{"compound": "K2PtCl4", "space_group": "P4/mmm", "system": "neutral K vacancy, 28-atom cell, from the pure elements", "method": "LDA", "remark": "doubtful: it includes the strain energy of another functional's geometry", "formation energy [eV]": 4.31}
{"compound": "Zintl phase NaTl", "method": "PBE+D3(BJ)", "density of states N(E) averaged over approximately EF ± 0.2 eV [states/eV per atom]": 0.330, "mean Fermi speed [10⁵ m/s]": 7.101}
{"compound": "W₂V₂S₅Te₃", "space_group": "Cm, No. 8", "method": "r2SCAN+rVV10", "density of states N(E) averaged over approximately EF ± 0.4 eV [states/eV per atom]": 0.419}
{"compound": "Ta3CN2", "space_group": "Cm", "system": "(010) surface, 5.9 Å film", "method": "r²SCAN", "E_surf [J/m2]": 3.13}
{"compound": "Pt₅S₃Se₇", "space_group": "P3m1, No. 156", "method": "rev-vdW-DF2", "a-axis length [Å]": 3.721, "cell parameter along the c axis [Å]": 24.88}
{"compound": "CdGeI₆", "space_group": "P312, No. 149", "system": "sheet, 1 layer thick", "method": "r2SCAN+D3(BJ)", "electron affinity (EA) [eV]": 5.80}
{"compound": "Rh₃Pb₂Se₂", "space_group": "R3̄m, No. 166", "system": "neutral missing Se atom, 28-atom supercell", "method": "GGA-PBEsol", "density of states N(E) averaged over approximately EF ± 0.4 eV [states/eV per atom]": 0.543}
{"compound": "BiOI", "space_group": "Pnma", "method": "LDA", "average electron effective mass [m0]": 0.45}
{"compound": "Co₂PdNiGe₄", "space_group": "Pm, No. 6", "method": "GGA-PBE", "remark": "doubtful: it includes the strain energy of another functional's geometry", "formation energy per atom [eV atom⁻¹]": -0.28}
{"compound": "Hf2ZrSTe4Se", "space_group": "Cm", "method": "PET-OMat-S (machine-learned potential)", "remark": "doubtful: it includes the strain energy of another functional's geometry", "formation energy referenced to the Cm phases of Hf₂ZrSSe₅ and Hf₂ZrSTe₅ [meV per atom]": -1.390}
{"compound": "KMgAs", "space_group": "P6₃mc, No. 186", "method": "GGA-PBEsol", "calculated energy gap [eV]": 0.33}
{"compound": "AlOCl", "space_group": "Pmmn, No. 59", "system": "sheet, 3-layer slab", "method": "optB86b-vdW", "IP [eV]": 7.95}
{"compound": "GaAl₂Sb₂As", "space_group": "Imm2, No. 44", "method": "r²SCAN", "a-axis length [Å]": 4.255, "length of lattice vector b [Å]": 12.74, "cell parameter along the c axis [Å]": 5.996, "mass per unit volume [g/cm3]": 4.518, "mean nearest-neighbour distance [Å]": 2.536, "smallest interatomic separation [Å]": 2.462}
{"compound": "Mg₂SnO₄", "space_group": "Pbam, No. 55", "system": "(010) slab, 14.7-Å-thick slab", "method": "HSE06@PBE", "electron affinity (EA) [eV]": 3.31}
{"compound": "CoIr", "space_group": "C2/m, No. 12", "method": "LDA", "net magnetization [Bohr magnetons per atom]": 0.75}
{"compound": "VSnSe₂S₂", "system": "sheet", "method": "GGA-PBE", "remark": "doubtful: it includes the strain energy of another functional's geometry", "mixing energy relative to isostructural VSnSe₄ and VSnS₄ sheets [meV per atom]": -4.508}
{"compound": "In₂Ga₂P₃As", "space_group": "R3m, No. 160", "system": "neutral missing Ga atom (next to 4 P), 32-atom supercell, referenced to the pure elements", "method": "GGA-PBEsol", "formation energy [eV]": 3.70}
{"compound": "InGa₄As₅", "space_group": "I4̄, No. 82", "system": "(100) slab, 4.6-Å-thick slab", "method": "GGA-PBEsol", "mean nearest-neighbour distance [Å]": 2.542, "film thickness t from the outermost nuclear positions [Å]": 4.877, "smallest interatomic separation [Å]": 2.445}
{"compound": "Co₂C", "space_group": "Pnnm, No. 58", "system": "(100) slab, 8.6-Å-thick slab", "method": "LDA", "net magnetization [Bohr magnetons per atom]": 0.23}
{"compound": "WMoS₂Te₂", "space_group": "Cm, No. 8", "system": "sheet, 2-layer slab", "method": "GGA-PBEsol", "electron work function [eV]": 3.28}
{"compound": "InP", "system": "(110) film, thickness ≈ 8 Å, Sb substituted for the outermost P", "method": "r²SCAN", "calculated energy gap [eV]": 0.71}
{"compound": "HfZrTa₂S₈", "space_group": "P2/m, No. 10", "system": "neutral missing S atom (next to 2 Hf and 1 Ta), 24-atom supercell, referenced to the pure elements", "method": "AM05", "remark": "doubtful: it includes the strain energy of another functional's geometry", "formation energy [eV]": 3.78}
{"compound": "Pb₂SnSeTe₂", "space_group": "P3̄m1, No. 164", "system": "(101̄0) slab, 11.8-Å-thick slab", "method": "HSE", "electron affinity (EA) [eV]": 3.94}
{"compound": "Nb₃MoCN₂", "space_group": "I4mm, No. 107", "system": "(100) slab, 4.4-Å-thick slab", "method": "r²SCAN", "electron work function [eV]": 3.47}